metathesis reaction MoOCl3 + Si2H6 → MoH(O)Cl2 + SiH3SiH2Cl in the gas phase
functional: r²SCAN-D4//ωB97X-D3(BJ)
remark: not checked against measurements
reaction enthalpy at 298 K: 12.7 kJ/mol

gas-phase reaction AlClF2 → AlClF + F
functional: ωB97M-V//PBE0-D3(BJ)
remark: not checked against measurements
reaction enthalpy at 298 K: 643.4 kJ/mol

gas-phase reaction Ni(EtCp)2 + H2 → Ni(EtCp)H + EtCpH
functional: ωB97M-V//PBE0-D3(BJ)
remark: not checked against measurements
reaction enthalpy at 298 K: 151.5 kJ/mol
Gibbs energy of reaction at 298 K and 1 bar: 128 kJ/mol
Gibbs energy of reaction at 500 K and 1 bar: 111 kJ/mol
Gibbs energy of reaction at 700 K and 1 bar: 95 kJ/mol

metathesis reaction CuCl + Si2H6 → CuH + SiH3SiH2Cl in the gas phase
functional: PBE0-D3(BJ)//ωB97X-D3(BJ)
remark: not checked against measurements
reaction enthalpy at 298 K: 32.4 kJ/mol

the gas-phase reaction WF5 → WF4 + F
functional: ωB97M-V//PBE0-D3(BJ)
reaction enthalpy at 298 K: 443.8 kJ/mol

gas-phase ligand-exchange reaction TaBr5 + SiH3N(CH3)2 → Ta(N(CH3)2)Br4 + SiH3Br
functional: r²SCAN-D4//ωB97X-D3(BJ)
remark: not checked against measurements
reaction enthalpy at 298 K: -36.2 kJ/mol

gas-phase reaction HfCp2(OiPr)2 → HfCp2H(OiPr) + Me2CO
functional: r²SCAN-D4//PBE0-D3(BJ)
remark: not checked against measurements
reaction enthalpy at 298 K: 175.6 kJ/mol

the gas-phase abstraction Ru(PhEt)(chd) + CH3 → Ru(cyclo[CH2CHCHCHCHCH])(PhEt) + CH4, PhEt: ethylbenzene, chd: 1,3-cyclohexadiene
functional: PW6B95-D3(BJ)//ωB97X-D3(BJ)
remark: the same calculation in ωB97M-V missed its lab check on transition metals' reaction enthalpies
reaction enthalpy at 298 K: -91.6 kJ/mol

gas-phase reaction Sc(Me-amd)Cp2 → Sc(Me-amd)Cp + Cp, Me-amd: N,N'-dimethylacetamidinate
functional: ωB97M-V//PBE0-D3(BJ)
remark: not checked against measurements
reaction enthalpy at 298 K: 403.6 kJ/mol

vapor-phase oxidative addition (OA) step RhCl(PF3) + NH3 → RhH(NH2)Cl(PF3)
functional: CCSD(T)//ωB97X-D3(BJ)
remark: the same calculation in ωB97M-V missed its lab check on transition metals' reaction enthalpies; a species has a lower, rearranged form
reaction enthalpy at 298 K: -56.7 kJ/mol

the gas-phase reaction AlH2(dmap) → AlH2(CH3N(CH2)CH3) + CH3CHO, dmap: 1-dimethylamino-2-propoxide
functional: r²SCAN+rVV10//PBE0-D3(BJ)
remark: not checked against measurements
reaction enthalpy at 298 K: 254.5 kJ/mol

gas-phase reaction Se(OiPr)2 → Se(OH)(OiPr) + propene
functional: ωB97M-V//PBE0-D3(BJ)
remark: not checked against measurements
reaction enthalpy at 298 K: 73.1 kJ/mol
Gibbs energy of reaction at 298 K and 1 bar: 16 kJ/mol
Gibbs energy of reaction at 500 K and 1 bar: -24 kJ/mol
Gibbs energy of reaction at 700 K and 1 bar: -64 kJ/mol

the gas-phase protolysis Rh(cod)Cp + HCl → Rh(cod)Cl + CpH, cod: 1,5-cyclooctadiene
functional: PW6B95-D3(BJ)//ωB97X-D3(BJ)
remark: the same calculation in ωB97M-V missed its lab check on transition metals' reaction enthalpies
reaction enthalpy at 298 K: 74.9 kJ/mol

gas-phase reaction GaMe2(OiPr) + HF → GaMe2F + iPrOH
functional: ωB97M(2)//PBE0-D3(BJ)
remark: not checked against measurements
reaction enthalpy at 298 K: -34.2 kJ/mol

the gas-phase insertion MoF5 + SiCl2 → Mo(SiCl2F)F4
functional: r²SCAN-D4//ωB97X-D3(BJ)
remark: the same calculation in ωB97M-V missed its lab check on transition metals' reaction enthalpies
reaction enthalpy at 298 K: -205.9 kJ/mol

gas-phase reaction TeMe2 + H2O → TeMe(OH) + CH4
functional: CCSD(T)//PBE0-D3(BJ)
remark: not checked against measurements
reaction enthalpy at 298 K: 19.2 kJ/mol

the gas-phase reaction SeHF → Se + HF
functional: CCSD(T)//PBE0-D3(BJ)
remark: not checked against measurements
reaction enthalpy at 298 K: 58.4 kJ/mol

gas-phase protolysis Mo(CH2CHCH2)Cp(CO)2 + HCl → Mo(CH2CHCH2)Cl(CO)2 + CpH
functional: PBE0-D3(BJ)//ωB97X-D3(BJ)
remark: the same calculation in ωB97M-V missed its lab check on transition metals' reaction enthalpies
reaction enthalpy at 298 K: 109.9 kJ/mol

gas-phase conversion of SiHCl3 to SiH3SiHCl2 via silylation by Si2H6 with release of SiH3Cl
functional: PBE0-D3(BJ)//ωB97X-D3(BJ)
remark: not checked against measurements
reaction enthalpy at 298 K: 8.0 kJ/mol

gas-phase reaction VOCl3 + NH3 → VOCl2(NH2) + HCl
functional: ωB97M(2)//PBE0-D3(BJ)
remark: not checked against measurements
reaction enthalpy at 298 K: 30.4 kJ/mol

gas-phase reaction IrF6 + NH3 → IrF5(NH2) + HF
functional: CCSD(T)//PBE0-D3(BJ)
remark: not checked against measurements; a ground state's spin is unsure; the program warned about an electronic state
reaction enthalpy at 298 K: -80.9 kJ/mol

the gas-phase reaction ZnH(OMe) → ZnH2 + HCHO
functional: ωB97M-V//PBE0-D3(BJ)
remark: not checked against measurements
reaction enthalpy at 298 K: 122.5 kJ/mol
Gibbs energy of reaction at 298 K and 1 bar: 86 kJ/mol
Gibbs energy of reaction at 500 K and 1 bar: 60 kJ/mol
Gibbs energy of reaction at 700 K and 1 bar: 34 kJ/mol

the gas-phase reaction As(OiPr)3 → AsH(OiPr)2 + Me2CO
functional: r²SCAN-D4//PBE0-D3(BJ)
remark: not checked against measurements
reaction enthalpy at 298 K: 95.3 kJ/mol

gas-phase reaction Ti(OMe)3(OiPr) → Ti(OH)(OMe)3 + propene
functional: ωB97M(2)//PBE0-D3(BJ)
remark: not checked against measurements
reaction enthalpy at 298 K: 74.5 kJ/mol